Calculated properties

compound & space group & method & formation energy [eV/atom] \\
\hline
BaGe$_{5}$ & Imma & r²SCAN & -0.19 \\